Compound; Symmetry; System; Functional; Remark; Result
TiSi₂; Fddd, no. 70; substrate-free layer, 0.87 nm thick, parallel to the (111) plane, with a the shortest axis and c the longest, 14 atomic layers, both faces Si-terminated and cut 0.28 Å above the next Si layer, with 4.4 N atoms/nm² adsorbed in an ordered layer on the top face, 300 K, current along [10-1]; RPBE on rescaled r2SCAN geometries; not checked against measurements; "width-normalized ballistic conductance at ΔEF = -0.2 eV 4.68 G₀/nm; width-normalized ballistic conductance at ΔEF = -0.1 eV 4.29 G₀/nm; width-normalized ballistic conductance at ΔEF = +0.1 eV 3.82 G₀/nm; width-normalized ballistic conductance at ΔEF = +0.2 eV 3.78 G₀/nm"
Cu₃Al; Pmmn, no. 59; substrate-free layer, 0.64 nm thick, parallel to the (010) plane, with the a axis shorter than b, 5 atomic layers, both faces Al/Cu-terminated, 300 K, current along [100]; r2SCAN; not checked against measurements; "width-normalized ballistic conductance 9.23 G₀/nm; ballistic conductance per unit cross-sectional area 1.11 ×10¹⁵ S/m²; ballistic conductance per unit area relative to bulk 1.06; (σ/τ)/(σ/τ)_bulk at equal constant τ 0.901"
ScAl; Pm-3m; free-standing 1.86 nm thick (100) film, 11 atomic layers, both faces Al-terminated, 300 K, current along [010]; r2SCAN; not checked against measurements; "width-normalized ballistic conductance at ΔEF = -0.2 eV 10.1 G₀/nm; width-normalized ballistic conductance at ΔEF = -0.1 eV 9.66 G₀/nm; width-normalized ballistic conductance at ΔEF = +0.1 eV 8.19 G₀/nm; width-normalized ballistic conductance at ΔEF = +0.2 eV 8.19 G₀/nm"
CoSi; P213; free-standing 3.07 nm thick (100) film, 56 atomic layers, both faces Co/Si-terminated and cut 1.32 Å above the next Co/Si layer, 300 K, current along the less conductive in-plane <100> axis; RPBE on rescaled r2SCAN geometries; "not checked against measurements; functionals differ widely on its moments; very sensitive to the Fermi level"; "width-normalized ballistic conductance 4.97 G₀/nm; ballistic conductance per unit cross-sectional area 0.123 ×10¹⁵ S/m²; ballistic conductance per unit area relative to bulk 1.64; (σ/τ)/(σ/τ)_bulk at equal constant τ 1.30; relative contribution of the majority spin channel to the total ballistic conductance 67 %"